[PET-MAD-S 1.6 (machine-learned potential)] In2GaAs3 (indium gallium arsenide) (I-4m2), (1 0 0) face, slab thickness = 6.2 Å: surface energy = 0.6 J/m2
[DFT (PBE)] WTiO4 (tungsten titanium oxide) (P2_1/c), (0 0 1) face, slab thickness = 9.8 Å (remark: doubtful: it includes the strain energy of another functional's geometry): surface energy = 0.8 J/m2